crystal, system, functional, remark, result
bare Ru(0001) slab, "reaction Ru(tmm)(CO)3 → Ru(tmm)(CO)2* + CO* (Ru(tmm)(CO)3 = tricarbonyl(trimethylenemethane)ruthenium) at a full inhibitor layer of trimethylamine (bound by NMe3 → C3H8N* + ½ H2; 3.2 per nm²), A = 1.57 nm² per cell", r2SCAN+rVV10, "not checked against measurements; other bonds change too; the inhibitors move aside, over an unknown barrier", "reaction energy with the products still adsorbed, referenced to the separated reactants -1.98 eV"
the reaction CH2CHCH* → CH2CHC* + H* on Ir(211), -, rev-vdW-DF2, not checked against measurements, ΔE_rxn (species adsorbed separately) -0.29 eV
"Br atom transfer from adsorbed SiBr2Cl to the Si-terminated (112) surface of tetragonal WSi2, leaving SiBrCl*", -, rev-vdW-DF2, not checked against measurements, ΔE_rxn (species adsorbed separately) -0.47 eV
decomposition of an adsorbed C6 chain to adsorbed CCCCC and a carbon adatom on silicon-terminated Mo3Si(110), chain-C6: a chain of bare carbon atoms, r2SCAN+rVV10//rev-vdW-DF2, not checked against measurements, ΔE_rxn (species adsorbed separately) 0.50 eV
Si0.5Ge0.5(100)-(2×1) with its dimer atoms each bearing one Cl, "etch step (*Ge)(*Si)SiCl2 → the surface without it + SiCl2(g) (SiCl2 leaving; once the site has reacted with 1 Cl2), surface area of 1.22 nm² per cell", HSE06-D3(BJ)//r2SCAN+rVV10, not checked against measurements; includes the strain of a crowded layer; one random arrangement of the alloy, ΔE_rxn before desorption of the products 1.73 eV
the reaction cyclo[C(CHCH)CHCHCHCH]* → cyclo[C(CHC)CHCHCHCH]* + H* on Rh(111), -, r2SCAN+rVV10//rev-vdW-DF2, not checked against measurements; the slab's lower magnetic state isn't used, ΔE_rxn (species adsorbed separately) -0.05 eV
elementary step SiHCH3* → SiCH3* + H* on the Ni-terminated (100) surface of δ-Ni2Si (axes b < a < c), -, rev-vdW-DF2, not checked against measurements, ΔE_rxn (species adsorbed separately) 0.05 eV
non-crystalline SiO2 with 4.1 surface OH groups per square nanometer, "reaction O-H* + Hf(NMe2)4 → O-Hf(NMe2)3* + HNMe2 (Hf(NMe2)4 = tetrakis(dimethylamido)hafnium) at a full inhibitor layer of tris(dimethylamino)(methyl)silane (bound by SiMe(NMe2)3 + H* → SiC5H15N2* + C2H7N; 1.4 per nm²), less one molecule per cell,, A = 1.45 nm² per cell", ωB97M-V//r2SCAN+rVV10, not checked against measurements; one patch of a glass that a learned potential made; other bonds change too; the slab has a lower form, "reaction energy with the products still adsorbed, referenced to the separated reactants -3.28 eV; overall reaction energy, separated reactants to separated products -2.37 eV"